{"formula": "Na2La2Sb2O", "sg": "Imm2, No. 44", "xc": "DFT-PBE", "formation energy [eV/atom]": -1.41}
{"formula": "C15 ZrV2", "sg": "Fd-3m", "xc": "DFT-PBE", "formation energy [eV/atom]": 0.04}